MACE-MPA-0 (machine-learned potential) predicts that orthorhombic TaNbAl₆ (Cmmm, #65) (biaxial ε_∥ = -2.25%, (010) plane) has a lowest Γ-point phonon frequency excluding acoustic modes (imaginary reported as negative) of 139.7 cm-1.
r²SCAN predicts that orthorhombic WMo (Cmmm, #65) (biaxial ε_∥ = +2.4%, (100) plane) has a lowest Γ-point phonon frequency excluding acoustic modes (imaginary reported as negative) of 139.0 cm-1.
r²SCAN gives antiperovskite Na₃OCl (+2% biaxial strain in (001), no Poisson relaxation) a lowest Γ-point phonon frequency excluding acoustic modes (imaginary reported as negative) of 60.43 cm-1, an average high-frequency dielectric constant of 2.650, a n_∞ (orientational average) of 1.628 and a Δn (n_e − n_o) of -0.005.
CHGNet 0.3.0+D3(BJ) (machine-learned potential) predicts that orthorhombic HfSnO₄ (Cmmm, #65) (biaxial ε_∥ = +2.4%, (001) plane) has a lowest Γ-point phonon frequency excluding acoustic modes (imaginary reported as negative) of 102.1 cm-1.
PET-OMAD-S (machine-learned potential) predicts that orthorhombic Ti₃Pt₂CuAl₆ (Imm2, #44) has a lowest Γ-point phonon frequency excluding acoustic modes (imaginary reported as negative) of 64.91 cm-1.
GFN1-xTB (tight binding) predicts that monoclinic Al₆P₄AsSb (Cm, #8) has a lowest Γ-point phonon frequency excluding acoustic modes (imaginary reported as negative) of 17.74 cm-1.
RPBE gives rhombohedral AlBNAs (R3m, #160) (biaxial ε_∥ = -2.25%, (0001) plane) a lowest Γ-point phonon frequency excluding acoustic modes (imaginary reported as negative) of 157.0 cm-1.
PET-OMat-S (machine-learned potential) gives PtCuSn2 (P-3m1) a lowest Γ-point phonon frequency excluding acoustic modes (imaginary reported as negative) of 94.40 cm-1.
PBE gives matlockite-type BaFI (P4/nmm) (-2.25% uniaxial strain along [110]) a lowest Γ-point phonon frequency excluding acoustic modes (imaginary reported as negative) of 51.31 cm-1, an average high-frequency dielectric constant of 3.503 and a n_∞ (orientational average) of 1.872.
PBE gives tetragonal Cd₂BeSSe₂ (I4̄m2, #119) a lowest Γ-point phonon frequency excluding acoustic modes (imaginary reported as negative) of 47.31 cm-1.
PBE predicts that tetragonal SrAgSeH (P4/nmm, #129) has a lowest Γ-point phonon frequency excluding acoustic modes (imaginary reported as negative) of 43.55 cm-1.
PET-OMAD-S (machine-learned potential) gives orthorhombic Al₃B₃N₅P (Amm2, #38) a lowest Γ-point phonon frequency excluding acoustic modes (imaginary reported as negative) of -289.8 cm-1.
SevenNet-0+D3(BJ) (machine-learned potential) predicts that tetragonal GaAlWO₆ (P4̄2₁m, #113) has a lowest Γ-point phonon frequency excluding acoustic modes (imaginary reported as negative) of 86.60 cm-1.
PBEsol predicts that trigonal InAl₅N₅P (P3m1, #156) has a lowest Γ-point phonon frequency excluding acoustic modes (imaginary reported as negative) of 58.05 cm-1.
MACE-MPA-0 (machine-learned potential) predicts that 312 MAX phase Ti₃C₂Ge (biaxial ε_∥ = -1.5%, (0001) plane) has a lowest Γ-point phonon frequency excluding acoustic modes (imaginary reported as negative) of 80.18 cm-1.
GFN1-xTB (tight binding) predicts that hexagonal WMoS₂Se₂ (P6̄m2, #187) (at 8 gigapascals) has a lowest Γ-point phonon frequency excluding acoustic modes (imaginary reported as negative) of 50.12 cm-1.